compound  system  theory  remark  O 1s binding energy shift in the initial-state approximation, relative to the O mean in the pristine film [eV]  O 1s binding energy shift in the initial-state approximation, relative to the same atom without the defect [eV]
low-density amorphous InGaZnO4 (5.24 g/cm³)  O atom (bonded to 2 In, 1 Ga and 1 Zn; 3.63 Å from the defect) at interstitial H (charge -1; as H on metal; nearest metals In at 1.8 Å, In at 2.8 Å, Ga at 3.0 Å, Zn at 3.2 Å and In at 3.3 Å)  r2SCAN  not checked against measurements; a learned potential made the glass; usually not the lowest form at this charge; includes a lasting rearrangement of the glass; without the cell's charged background, about 0.2 eV higher per unit of positive charge; with the core hole its sign may differ  0.26  0.09